First-principles data

4H-SiC, S–F complex (S_C–F_i), 4H polytype, charge 0, Cs symmetry, atom: the defect's F, with 3 Si, 1 S and 4 C as neighbours by RPBE at r2SCAN's lattice -> single-atom (Einstein) wavenumber (stiffest axis, with all other atoms held) 456 cm-1